dwornikite (NiSO4·H2O) was studied in r2SCAN+U and HSE06, where its highest LO frequency of the IR-active modes equals 3329 1/cm. Within r2SCAN and r2SCAN+rVV10, RbSmS2 in R-3m is found to have a highest LO frequency of the IR-active modes of 289 1/cm. monoclinic In2S5 in Cc was studied in r2SCAN and r2SCAN+rVV10, where its highest LO frequency of the IR-active modes equals 469 1/cm. Within r2SCAN, monoclinic NaTiO5As in P2_1/c is found to have a highest LO frequency of the IR-active modes of 941 1/cm.